First-principles data

compound & system & functional & remark & result \\
\hline
solid Cr(C8H12BN)(CO)3 (C8H12BN has SMILES C1=CB2CCCCN2C=C1) & P21/c molecular crystal with 4 formula units in the primitive unit cell & PBE0-D4//rev-vdW-DF2 & the same calculation in rev-vdW-DF2 missed its lab check on differences between like compounds & static sublimation energy (no vibrations) 107.5 kJ/mol; sublimation enthalpy at 298 K 101.8 kJ/mol; D4 dispersion part of the static sublimation energy 100.7 kJ/mol \\
solid Co(C12H15Si)(cod) (C12H15Si has SMILES C[Si](C)(C)[c-]1ccc2ccccc21) & molecular crystal, space group Pbca, Z = 8 & r2SCAN-D4//rev-vdW-DF2 & the same calculation in rev-vdW-DF2 missed its lab check on differences between like compounds & static sublimation energy (no vibrations) 110.9 kJ/mol; sublimation enthalpy at 298 K (estimated as the static energy minus 2RT) 105.9 kJ/mol; D4 dispersion part of the static sublimation energy 80.8 kJ/mol \\
solid Ba(C17H29)2(thf) (C17H29 has SMILES CC(C)(C)c1cc(C(C)(C)C)[c-](C(C)(C)C)c1) & P21/c molecular crystal with 4 formula units in the primitive unit cell & r2SCAN+rVV10//rev-vdW-DF2 & the same calculation in rev-vdW-DF2 missed its lab check on differences between like compounds & static sublimation energy (no vibrations) 182.5 kJ/mol; sublimation enthalpy at 298 K (estimated as the static energy minus 2RT) 177.5 kJ/mol \\
solid Fe(C8H13SeSi)(C5H5) (C8H13SeSi has SMILES C[Si](C)(C)[Se]c1ccc[cH-]1) & Pnma molecular crystal, 4 f.u. per primitive cell & r2SCAN-D4//rev-vdW-DF2 & the same calculation in rev-vdW-DF2 missed its lab check on differences between like compounds & static sublimation energy (no vibrations) 100.7 kJ/mol; sublimation enthalpy at 298 K 95.6 kJ/mol; D4 dispersion part of the static sublimation energy 67.7 kJ/mol \\
solid Li2Pb2(OtBu)6 & P21/c molecular crystal with 2 formula units in the primitive unit cell & PBE0-D4//rev-vdW-DF2 & the same calculation in rev-vdW-DF2 missed its lab check on differences between like compounds & static sublimation energy (no vibrations) 124.8 kJ/mol; sublimation enthalpy at 298 K (estimated as the static energy minus 2RT) 119.8 kJ/mol; D4 dispersion part of the static sublimation energy 144.0 kJ/mol \\